crystal, space group, case, functional, result
As1 Cl1 Hg3 S4, P63mc, electrons in the conduction band, r2SCAN + spin-orbit coupling, "Seebeck coefficient (1e+18 cm⁻³ doping, 600 K) -510 uV/K; Seebeck coefficient (1e+19 cm⁻³ doping, 600 K) -313 uV/K; Seebeck coefficient (1e+20 cm⁻³ doping, 600 K) -129 uV/K"
As1 O1 Sb1 Sr4, I4mm, mobile holes (h⁺), HSE06 + spin-orbit coupling, "Seebeck coefficient (1e+18 cm⁻³ doping, 600 K) 556 uV/K; Seebeck coefficient (1e+19 cm⁻³ doping, 600 K) 359 uV/K; Seebeck coefficient (1e+20 cm⁻³ doping, 600 K) 176 uV/K; Seebeck coefficient (1e+21 cm⁻³ doping, 600 K) 57 uV/K"
Be1 Ge2 N4 Zn1, I-4, electrons in the conduction band, HSE06 + spin-orbit coupling, "Seebeck coefficient (1e+18 cm⁻³ doping, 600 K) -418 uV/K; Seebeck coefficient (1e+19 cm⁻³ doping, 600 K) -227 uV/K; Seebeck coefficient (1e+20 cm⁻³ doping, 600 K) -78 uV/K"
wurtzite-kesterite Ag2ZnSiS4, -, mobile holes (h⁺), HSE06 + spin-orbit coupling, "Seebeck coefficient (1e+18 cm⁻³ doping, 600 K) 679 uV/K; Seebeck coefficient (1e+19 cm⁻³ doping, 600 K) 482 uV/K; Seebeck coefficient (1e+20 cm⁻³ doping, 600 K) 297 uV/K; Seebeck coefficient (1e+21 cm⁻³ doping, 600 K) 156 uV/K"
Ag1 Ba1 Nb1 S4, P21/m, mobile holes (h⁺), HSE06 + spin-orbit coupling, "Seebeck coefficient (1e+18 cm⁻³ doping, 600 K) 702 uV/K; Seebeck coefficient (1e+19 cm⁻³ doping, 600 K) 504 uV/K; Seebeck coefficient (1e+20 cm⁻³ doping, 600 K) 310 uV/K; Seebeck coefficient (1e+21 cm⁻³ doping, 600 K) 142 uV/K"
Dion–Jacobson layered perovskite CsBa2Nb3O10, -, electrons in the conduction band, HSE06 + spin-orbit coupling, "Seebeck coefficient (1e+18 cm⁻³ doping, 600 K) -489 uV/K; Seebeck coefficient (1e+19 cm⁻³ doping, 600 K) -291 uV/K; Seebeck coefficient (1e+20 cm⁻³ doping, 600 K) -100 uV/K"
Ca3 Li4 N6 Si2, C2/m, electrons in the conduction band, r2SCAN + spin-orbit coupling, "Seebeck coefficient (1e+18 cm⁻³ doping, 600 K) -586 uV/K; Seebeck coefficient (1e+19 cm⁻³ doping, 600 K) -388 uV/K; Seebeck coefficient (1e+20 cm⁻³ doping, 600 K) -197 uV/K; Seebeck coefficient (1e+21 cm⁻³ doping, 600 K) -55 uV/K"
Ag3 La1 Se3, R-3, mobile holes (h⁺), r2SCAN + spin-orbit coupling, "Seebeck coefficient (1e+18 cm⁻³ doping, 600 K) 603 uV/K; Seebeck coefficient (1e+19 cm⁻³ doping, 600 K) 409 uV/K; Seebeck coefficient (1e+20 cm⁻³ doping, 600 K) 240 uV/K; Seebeck coefficient (1e+21 cm⁻³ doping, 600 K) 115 uV/K"